First-principles data

With PBEsol, we obtain for the Cu2Ni2Ru(10-11) surface (space group R-3m, rhombohedral) (8.8 Å slab) a workfunction of 4.81 eV.